Calculated properties

At the BEEF-vdW on rev-vdW-DF2 geometries level, an ordered monolayer of the phosphonic acid C8H19O3P (R-PO(OH)2 → RPO3H* + ½ H2, R = octyl) on bare Cu(111) (3.64 molecules per nm², 1 per cell) (remark: this kind of calculation missed its lab check; such changes were mostly too negative) shows a change in work function on coating of -0.83 eV.
According to r2SCAN+rVV10 on rev-vdW-DF2 geometries, an ordered monolayer of the phosphonic acid C12H27O3P (R-PO(OH)2 → RPO3H* + ½ H2, R = dodecyl) on bare (110)-oriented tantalum surface (3.72 molecules/nm², 2 per cell) (remark: this kind of calculation missed its lab check; such changes were mostly too negative) has a change in work function on coating of -2.92 eV.
At the BEEF-vdW on rev-vdW-DF2 geometries level, an ordered monolayer of the phosphonic acid C7H9O3P (R-PO(OH)2 → RPO3H* + H*, R = benzyl, H* on a surface anion) on bare Cu2O(111) (3.23 molecules per nm², 1 per cell) (remark: this kind of calculation missed its lab check; such changes were mostly too negative; a non-stoichiometric surface may be more stable; includes a rearrangement of the surface) shows a change in work function on coating (the step in the vacuum level, with no band bending) of -0.89 eV.
According to optB88-vdW on rev-vdW-DF2 geometries, an ordered monolayer of the alcohol C8H18O (R-OH → RO* + H*, R = octyl, H* on a surface anion) on clean monoclinic HfO2(001) (2.53 molecules/nm², 2 per cell) (remark: this kind of calculation missed its lab check; such changes were mostly too negative) has a change in work function on coating (the step in the vacuum level, with no band bending) of -1.04 eV.
At the BEEF-vdW on rev-vdW-DF2 geometries level, an ordered monolayer of the sulfonic acid C18H38O3S (R-SO3H → RSO3* + ½ H2, R = octadecyl) on bare (110)-oriented molybdenum surface (4.09 molecules/nm², 2 per cell) (remark: this kind of calculation missed its lab check; such changes were mostly too negative) shows a change in work function on coating of -2.74 eV.
According to optB88-vdW on rev-vdW-DF2 geometries, an ordered monolayer of the silanetriol C2H8O3Si (O-H* + R-Si(OH)3 → O-Si(OH)2R* + H2O, R = ethyl) on α-quartz SiO2(0001) with 9.7 geminal silanols per nm² (3.25 molecules per nm², 2 per cell) (remark: this kind of calculation missed its lab check; such changes were mostly too negative; the silanes aren't cross-linked) has a change in work function on coating (the step in the vacuum level, with no band bending) of -0.92 eV.
According to optB88-vdW on rev-vdW-DF2 geometries, an ordered monolayer of the thiol C11H24S (R-SH → RS* + ½ H2, R = undecyl) on bare (100) surface of TiN (3.2 molecules/nm², 2 per cell) (remark: this kind of calculation missed its lab check; such changes were mostly too negative; noisy by about 0.05 eV) has a change in work function on coating of 0.76 eV.
According to r2SCAN+rVV10 on rev-vdW-DF2 geometries, an ordered monolayer of the phosphonic acid C10H6F17O3P (R-PO(OH)2 → RPO3H* + H*, R = 1H,1H,2H,2H-perfluorodecyl, H* on a surface anion) on α-Al2O3 (surface orientation (0001), no adsorbates) (3.41 molecules/nm², 2 per cell) (remark: this kind of calculation missed its lab check; such changes were mostly too negative; protons moved, so the layer isn't quite the equation's product; includes a rearrangement of the surface) has a change in work function on coating (the step in the vacuum level, with no band bending) of 1.59 eV.
At the r2SCAN+rVV10 on rev-vdW-DF2 geometries level, an ordered monolayer of the silanetriol C8H20O3Si (O-H* + R-Si(OH)3 → O-Si(OH)2R* + H2O, R = octyl) on β-Si3N4(0001) surface with 6.0 OH/nm² and 6.0 NH/nm² (2 molecules/nm², 1 per cell) (remark: this kind of calculation missed its lab check; such changes were mostly too negative; the silanes aren't cross-linked) shows a change in work function on coating (the step in the vacuum level, with no band bending) of -0.81 eV.
At the r2SCAN+rVV10 on rev-vdW-DF2 geometries level, an ordered monolayer of the thiol C11H22S (R-SH → RS* + ½ H2, R = undec-10-enyl) on bare (0001)-oriented ruthenium surface (5.29 molecules/nm², 1 per cell) (remark: this kind of calculation missed its lab check; such changes were mostly too negative) shows a change in work function on coating of -2.03 eV.
At the optB88-vdW on rev-vdW-DF2 geometries level, an ordered monolayer of the phosphonic acid C8H19O3P (R-PO(OH)2 → RPO3* + H2, R = octyl) on bare (110)-oriented tungsten surface (4.04 molecules/nm², 2 per cell) (remark: this kind of calculation missed its lab check; such changes were mostly too negative; noisy by about 0.05 eV) shows a change in work function on coating of -1.61 eV.
At the BEEF-vdW on rev-vdW-DF2 geometries level, an ordered monolayer of the phosphonic acid C12H27O3P (R-PO(OH)2 → RPO3H* + H*, R = dodecyl, H* on a surface anion) on clean monoclinic ZrO2(-111) (2.25 molecules/nm², 1 per cell) (remark: this kind of calculation missed its lab check; such changes were mostly too negative; protons moved, so the layer isn't quite the equation's product) shows a change in work function on coating (the step in the vacuum level, with no band bending) of -0.94 eV.
At the rev-vdW-DF2 level, an ordered monolayer of the thiol C18H38S (R-SH → RS* + H*, R = octadecyl, H* on a surface anion) on bare rutile TiO2(110) (2.61 molecules/nm², 1 per cell) (remark: this kind of calculation missed its lab check; sensitive to the slab's thickness; such changes were mostly too negative) shows a change in work function on coating (the step in the vacuum level, with no band bending) of -0.73 eV.
At the r2SCAN+rVV10 on rev-vdW-DF2 geometries level, an ordered monolayer of the amine C4H11N (R-NH2 → RNH2*, R = butyl) on bare Co(0001) (4.76 molecules per nm², 1 per cell) (remark: this kind of calculation missed its lab check; such changes were mostly too negative) shows a change in work function on coating of -3.06 eV.
At the BEEF-vdW on rev-vdW-DF2 geometries level, an ordered monolayer of the phosphonic acid C8H19O3P (R-PO(OH)2 → RPO3H* + ½ H2, R = octyl) on bare (111)-oriented iridium surface (3.93 molecules/nm², 1 per cell) (remark: this kind of calculation missed its lab check; such changes were mostly too negative) shows a change in work function on coating of -1.92 eV.
According to BEEF-vdW on rev-vdW-DF2 geometries, an ordered monolayer of the amine C8H19N (R-NH2 → RNH2*, R = octyl) on clean monoclinic WO3(001) (3.69 molecules/nm², 2 per cell) (remark: this kind of calculation missed its lab check; such changes were mostly too negative) has a change in work function on coating (the step in the vacuum level, with no band bending) of -1.99 eV.
According to rev-vdW-DF2, an ordered monolayer of the phosphonic acid C8H19O3P (R-PO(OH)2 → RPO3H* + ½ H2, R = octyl) on bare (111)-oriented gold surface (4.58 molecules/nm², 1 per cell) (remark: this kind of calculation missed its lab check; such changes were mostly too negative; without the herringbone reconstruction) has a change in work function on coating of -1.18 eV.